r2SCAN on HSE06 geometries gives a complex of a substitutional hafnium impurity at the aluminum site and a nitrogen-site vacancy (Hf_Al–V_N) in wurtzite aluminum nitride (charge 0, spin 1, about Cs symmetry) a spin population summed over all Al atoms of 0.83 electrons, a spin population summed over all Hf atoms of 0.68 electrons and a spin population summed over all N atoms of 0.49 electrons.